Calculated properties

Within DFT-r2SCAN, the 155Gd Mössbauer effect in GdZr₂F₁₁ (space group Ibam, No. 72) is found to have a δ(Gd) relative to the SmPd₃ source of 0.64 mm/s, a quadrupole coupling eQV_zz at the Gd site of 5.20 mm/s, a gadolinium electric field gradient (Vzz) of 11.8 ×10²¹ V/m² and a (Vxx − Vyy)/Vzz at the Gd site of 0.24.